DFT results

HSE gives a Mo-on-Ti substitution in rutile titanium dioxide (charge 0, spin 1, about C2h symmetry, nucleus: Ti with 6 O at 1.93 to 1.98 Å, 3.58 Å from the atom with the most spin, mean of 2 alike) (remark: hardly checked against measurements for such a metal) an isotropic ⁴⁷Ti hyperfine coupling a of -1.15 MHz and an axial ⁴⁷Ti hyperfine coupling b (A∥ = a + 2b) of -0.28 MHz. DD-PBE0 on HSE06 geometries gives Os on Ti's site in tetragonal SrTiO3 (I4/mcm) (charge 0, spin 1, about C1 symmetry, nucleus: Ti with 6 O at 1.89 to 2.02 Å, 3.94 Å from the atom with the most spin) (remark: hardly checked against measurements for such a metal; some of the distortion may be the host's own) an isotropic ⁴⁷Ti hyperfine coupling a of 1.08 MHz and an axial ⁴⁷Ti hyperfine coupling b (A∥ = a + 2b) of -0.09 MHz. HSE predicts that Ti on Hf's site next to a vacancy of O in HfO2 (Pca21) (charge -1, spin 1/2, on the O site with 4 Hf at a mean 2.18 Å, about C1 symmetry, nucleus: Ti with 6 O at 1.99 to 2.56 Å, part of the defect and with the most spin) (remark: transition-metal guests' couplings missed their lab check; much of the isotropic part may be the PAW potential's error; the electron may be partly the host's own; the orbital term is left out, and may be large) has an isotropic ⁴⁷Ti hyperfine coupling a of 38.3 MHz.